formula & space group & system & functional & remark & result & measured \\
\hline
AsGa6P5(100) & C2, #5 & film 5.9 angstroms in thickness & GLLB-SC & - & calculated band gap 1.09 eV & - \\
ordered Ba0.5Sr0.5(010) & Cmmm, #65 & film 6.7 angstroms in thickness & GGA-PBEsol & - & mean distance to the nearest neighbour 4.004 Å; distance between the film's outermost nuclei 3.324 Å; shortest distance between two atoms 3.910 Å & - \\
ordered Sc0.75Al0.25N(11-20) & R-3m, #166 & film 7.8 angstroms in thickness & DFT-LDA & - & ionization potential 3.65 eV & - \\
C5Ti8 & R-3m, #166 & B incorporated on the C sublattice (site 2 of 3), 1 of 10 replaced & PET-MAD-S 1.6 (machine-learned potential) & - & substitution energy 1.25 eV & - \\
MoSTe & P6_3mc, #186 & - & DFT-LDA & - & volume 20.3 Å³ per atom & - \\
ordered Ge1.5Si1.5N4 & Cc, #9 & Al incorporated on the Ge sublattice (site 3 of 3), 1 of 6 replaced & GGA-PBE & doubtful & net spin moment of the cell 0.497 μB; largest spin moment on one atom 0.073 μB & - \\
Cs2NaBr3 & P-3m1 & (11-20) surface, 4.7 Å film & HSE06@PBE & - & electron affinity 1.33 eV & - \\
rock-salt ClLi(001) & Fm-3m, #225 & film 10.1 angstroms in thickness & HSEsol & - & electron affinity 0.98 eV & - \\
ordered MnS0.5Te0.5(11-20) & R3m, #160 & film 4.2 angstroms in thickness & PET-OMat-S (machine-learned potential) & - & surface energy 0.27 J/m² & - \\
ordered W0.5Mo0.5S1.75Se0.25 & Pm, #6 & 2D sheet, 1L & DFT-LDA & - & calculated band gap 1.71 eV & - \\
MgCd2PAs & P3m1 & (11-20) surface, 6.3 Å film & revPBE & - & ionization potential 4.80 eV & - \\
Hf2S2Se4Zr & - & 2D sheet & GGA-PBEsol & - & electron affinity 5.14 eV & - \\
CuGaO2 & Pna2_1, #33 & neutral O vacancy (site 1 of 2), 32-atom cell, chemical potentials of the pure elements & GGA-PBEsol & - & defect formation energy 2.67 eV & - \\
AgBiK2 & Cmcm, #63 & neutral Ag vacancy, simulation box of 32 atoms & rSCAN & - & calculated widest gap near the Fermi level 0.560 eV; calculated gap between filled and empty levels 0.000 eV & - \\
CdIn2Mg2O8Si & Cm, #8 & - & GGA-PBE & - & density 5.233 g/cm³; mean distance to the nearest neighbour 1.949 Å; lattice constant a 17.50 Å; lattice constant b 3.330 Å; lattice constant c 5.998 Å; β of the conventional cell 96.90 ° & - \\
Nb2Si4TaTi & Pmm2, #25 & neutral Ti vacancy, 32-atom cell, chemical potentials of the pure elements & GGA-PBEsol & - & defect formation energy 2.36 eV & - \\
BiO4Ta(110) & I4_1/amd, #141 & film 5.3 angstroms in thickness & GGA-PBE & - & calculated band gap 3.10 eV & bulk BiO4Ta (phase not stated): band gap 2.7 eV \\
C3Ge5 & Cm, #8 & As incorporated on the C sublattice (site 2 of 3), doped with 11.1% arsenic & optB88-vdW & - & density of states within about 0.4 eV of the Fermi level 0.173 states/eV per atom & - \\
MoNb3S8 & Cm, #8 & - & PET-OMat-S (machine-learned potential) & doubtful: it includes the strain energy of another functional's geometry & energy of formation -0.96 eV per atom & - \\
Au & Fm-3m & (111) surface, 21.6 Å film & DFT-LDA & - & density of states within about 0.2 eV of the Fermi level 0.311 states/eV per atom & - \\
NbS2Se2V & - & 2D sheet & GGA-PBE & doubtful & work function 5.39 eV & - \\
Si6TaW2 & C2/m, #12 & neutral Si vacancy (next to 5 Si and 5 W), simulation box of 27 atoms & r²SCAN+SOC & - & density of states within about 0.4 eV of the Fermi level 0.303 states/eV per atom & - \\
Al5GaSb6 & Cm, #8 & - & HSE06@PBE & - & calculated band gap 1.57 eV & - \\
LiNbO3-type LiO3Ta(11-20) & - & film 5.2 angstroms in thickness & MACE-MPA-0+D3(BJ) (machine-learned potential) & - & surface energy 1.32 J/m² & - \\